First-principles data

Formula, Space group, Case, Method, Result
rock-salt CTa, -, -1.6% equibiaxial strain in (001), WC, DOS near E_F (about ±0.2 eV) 0.304 states/eV per atom; Fermi-surface average of v_F 9.796 10⁵ m/s
La4Zn4InGa3, Pm, -, r2SCAN, volumetric mass density 6.784 g cm⁻³; mean nearest-neighbour (NN) spacing 2.811 Å; lattice constant a 7.718 Å; unit cell dimension b 4.675 Å; unit-cell parameter c 7.741 Å; conventional unit-cell parameter β 90.55 degrees
Pt3S4Se4Zr, P3m1, at a pressure of 1 GPa, r²SCAN+D3(BJ), DOS near E_F (about ±0.4 eV) 0.135 states/eV per atom
MoPd3Si5, P3m1, -, r2SCAN, volumetric mass density 6.347 g cm⁻³; mean nearest-neighbour (NN) spacing 2.452 Å; lattice constant a 3.902 Å; unit-cell parameter c 11.02 Å; avg. NN distance at the Pd site (8 neighbors) 2.534 Å